Simulation summary

1. Si(110) with adsorbed H covering the rest of the surface, band of the bend of H bonded to Ge and Si (mixed with the bend of SiH bonded to three Si; the lower in wavenumber of 2 such; one mode per cell) at the reacting site after the step GeH3* → GeH* + H2(g) (at two bonded surface atoms (Si-GeH3 and Si-H)), slab model with a cell area of 1.3 nm²: r2SCAN+rVV10 (remark: not checked against measurements; the product may have lower forms) absolute IR intensity A per cell (E-field perpendicular to the surface) 0.3 km/mol
2. a-HfO2 with 6.7 surface OH sites per nm², band of the O-H stretch of OH bonded to two Hf (one mode per cell) at the reacting site after the step O-H* + MoO2Cl2 → O-MoO2Cl* + HCl, slab model with a cell area of 1.2 nm²: DFT-PBEsol (remark: not checked against measurements; one small patch, and a learned potential made the glass; the product may have lower forms; rough, from few k-points) infrared intensity per cell, sum of the two in-plane polarizations 30 km/mol
3. bare Mo(110), band of the rock of CH3 bonded to C (mixed with the C-C stretch of CH3 bonded to C; wag of CH2 bonded to C and three Mo; the 3rd highest in wavenumber of 5 such; one mode per cell) at the reacting site after the step ZnEt2 → ZnEt* + Et*, 1.1 nm² cell: DFT-PBEsol (remark: not checked against measurements; the product may have lower forms) absolute IR intensity A per cell (E-field perpendicular to the surface) 0.1 km/mol
4. SiO2(101) (α-cristobalite, 4.9 single silanols/nm²), band of the antisymmetric deformation of CH3 bonded to O (4 modes per cell) at the reacting site after the step O-Hf(OMe)3* + H2S → O-Hf(OMe)2(SH)* + MeOH (earlier: Hf(OMe)4 monomer binds at O-H and loses OMe as MeOH), slab model with a cell area of 1.6 nm²: DFT-PBEsol (remark: not checked against measurements; the product may have lower forms) absolute IR intensity A per cell (E-field perpendicular to the surface) 8.3 km/mol
5. clean Ru(0001), band of the C-H stretch of CH bonded to two C and Ru (the higher in wavenumber of 2 such; 5 modes per cell) at the reacting site after the step RuCp2 → Ru(C5H5)* + C5H5*, slab model with a cell area of 1.0 nm²: DFT-PBEsol (remark: not checked against measurements; the product may have lower forms) absolute IR intensity A per cell (E-field perpendicular to the surface) 1.2 km/mol
6. hydroxylated (1-102) face of α-Al2O3 with 4.1 singly coordinated and 4.1 multiply coordinated OH groups per nm², band of the bend of OH bonded to three Al (the highest in wavenumber of 4 such; 3 modes per cell) at the reacting site after the step O-H* + HfCl4 → O-HfCl3* + HCl, slab model with a cell area of 1.2 nm²: rev-vdW-DF2 (remark: not checked against measurements; the product may have lower forms) absolute IR intensity A per cell (E-field perpendicular to the surface) 23 km/mol
7. (0001) surface of β-Si3N4 bearing 6.0 NH2 and 6.0 NH per square nanometer, band of the symmetric N-H stretch of weakly hydrogen-bonded NH2 bonded to Si (2 modes per cell) at the reacting site after the step N-H* + HfBr4 → N-HfBr3* + HBr, slab model with a cell area of 1.5 nm²: DFT-PBEsol (remark: not checked against measurements; the product may have lower forms; rough, from few k-points) infrared intensity per cell, sum of the two in-plane polarizations 790 km/mol
8. clean Si0.5Ge0.5(001)-2×1 slab, band of the wag of SiH2 bonded to two Si (mixed with the twist of SiH2 bonded to two Si; rock of SiH3 bonded to Si; one mode per cell) at the reacting site after the step Si2H6(g) → Si2H5* + H* (at the two atoms of one dimer (bare Si and bare Si)), slab model with a cell area of 2.5 nm²: DFT-PBEsol (remark: not checked against measurements; the product may have lower forms; rough, from few k-points) infrared intensity per cell, sum of the two in-plane polarizations 140 km/mol